[r2SCAN] Ru (ruthenium) (space group P63/mmc), interstitial C, 96-site supercell: largest eigenvalue of the elastic dipole tensor = 17.9 eV